r2SCAN meta-GGA gives an O atom (bonded to 2 In and 1 Zn; 3.77 Å from the defect) at interstitial H (charge -1; as H on metal; nearest metals Ga at 1.5 Å, Ga at 2.8 Å, Zn at 3.0 Å, Ga at 3.1 Å and Zn at 3.7 Å) in InGaZnO₄ in a low-density amorphous state at 5.24 g/cm³ (remark: not checked against measurements; a learned potential made the glass; usually not the lowest form at this charge; without the cell's charged background, about 0.2 eV higher per unit of positive charge; with the core hole its sign may differ) an initial-state ΔBE(O 1s) vs. the O mean in the defect-free film of -0.70 eV and an initial-state O 1s core-level binding energy shift relative to the same atom in the defect-free structure of -0.08 eV.
r2SCAN meta-GGA predicts that an O atom (bonded to 4 Zn; 4.00 Å from the defect) at interstitial H (charge -1; as a hydroxyl; nearest metals Zn at 2.5 Å, In at 2.5 Å, Zn at 2.6 Å, Zn at 2.6 Å and In at 2.7 Å) in a-InGaZnO (In:Ga:Zn = 1:1:4) (remark: not checked against measurements; a learned potential made the glass; it may ionize in a larger cell; metals trap two of the electrons, and in HSE06 such forms are almost never as stable as charge +1; includes a lasting rearrangement of the glass; without the cell's charged background, about 0.2 eV higher per unit of positive charge; with the core hole its sign may differ) has an initial-state ΔBE(O 1s) vs. the O mean in the defect-free film of -0.28 eV and an initial-state O 1s core-level binding energy shift relative to the same atom in the defect-free structure of 0.22 eV.